DFT results

| Compound | Functional | O2 dissociation barrier [eV] | O2 dissociative adsorption energy [eV] | Work function before O2 arrives [eV] |
|---|---|---|---|---|
| O2 on the clean (111) surface of copper | the mean of r²SCAN and BEEF-vdW | 0.00 | -2.83 | 4.88 |